Task: estimate the r2SCAN result for Ar migration by the interstitial mechanism in Ti2N (space group P42/mnm) (at the highest saddle for diffusion in three dimensions, Ar next to 6 Ti and 6 N, host N displaced off the lattice sites).
Answer: ħω_min of the three Ar normal modes (frozen host) 18 meV, energy quantum of the second-highest of the three localised argon vibrations with the host held fixed 32 meV and highest vibrational mode energy ħω of Ar (host atoms fixed) 45 meV

Q: What does r2SCAN give for diffusion of interstitial argon in Mo$_3$Al (space group Pm-3n, cubic) (at the highest-energy saddle point for 3D diffusion, Ar coordinated by 1 Al and 4 Mo)?
A: The lower vibrational energy ħω of Ar perpendicular to the migration path (host atoms fixed) is 44 meV and the higher vibrational energy ħω of Ar perpendicular to the migration path (host atoms fixed) is 53 meV.

Q: What does r2SCAN give for diffusion of interstitial argon in titanium monosilicide (space group Pnma, orthorhombic) (highest-energy transition state for [010] diffusion, Ar with 3 Ti and 2 Si nearest neighbours, displaced host Ti)?
A: The lower vibrational energy ħω of Ar perpendicular to the migration path (host atoms fixed) is 38 meV and the higher vibrational energy ħω of Ar perpendicular to the migration path (host atoms fixed) is 50 meV.